Calculated properties

Calculations on double perovskite Pb2MgTeO6 [#148] with r2SCAN yield a heat of formation of -1.62 eV atom⁻¹.